Compound, Functional, Remark, Result
"crystalline Hf3ZrN4 on top of a-ZrO2, with 2 interfacial O atoms per nm²", r2SCAN meta-GGA, a learned potential made the glass; this method failed its lab check, effective work function of the metal on the dielectric 3.668 eV
crystalline W3VC4 on top of a-Al2O3, r2SCAN meta-GGA, a learned potential made the glass; this method failed its lab check, effective work function of the metal on the dielectric 4.119 eV
Cu3Ru on top of a-ZrO2, r2SCAN meta-GGA, a learned potential made the glass; this method failed a lab check: effective work function on HfO₂, effective work function of the metal on the dielectric 4.093 eV
crystalline Ru3Pt on top of a-Al2O3, r2SCAN meta-GGA, a learned potential made the glass; this method failed its lab check, effective work function of the metal on the dielectric 5.197 eV
Fe3W on top of a-Al2O3, r2SCAN meta-GGA, a learned potential made the glass; this method failed a lab check: effective work function on HfO₂, effective work function of the metal on the dielectric 4.338 eV
IrSb on top of a-HfO2, r2SCAN meta-GGA, a learned potential made the glass; this method failed a lab check: effective work function on HfO₂, effective work function of the metal on the dielectric 4.775 eV
"crystalline Ti3NbN4 on top of a-HfO2, with 4.5 interfacial O atoms per nm²", r2SCAN meta-GGA, a learned potential made the glass; this method failed its lab check, effective work function of the metal on the dielectric 5.000 eV
Be3W on top of a-SiO2, r2SCAN meta-GGA, a learned potential made the glass, effective work function of the metal on the dielectric 3.926 eV; work function Φ of the detached electrode 4.200 eV
W3Pb on amorphous HfSiO4, r2SCAN meta-GGA, a learned potential made the glass; this method failed a lab check: effective work function on HfO₂, effective work function of the metal on the dielectric 4.554 eV
Y3Pt on top of a-HfO2, r2SCAN meta-GGA, a learned potential made the glass; this method failed a lab check: effective work function on HfO₂, effective work function of the metal on the dielectric 3.275 eV
"largely disordered Re3Y on top of a-HfO2, with 2 interfacial O atoms per nm²", r2SCAN meta-GGA, a learned potential made the glass; this method failed its lab check, effective work function of the metal on the dielectric 3.723 eV
"largely disordered LuRe on top of a-ZrO2, with 7 interfacial O atoms per nm²", r2SCAN meta-GGA, a learned potential made the glass; this method failed its lab check, effective work function of the metal on the dielectric 3.416 eV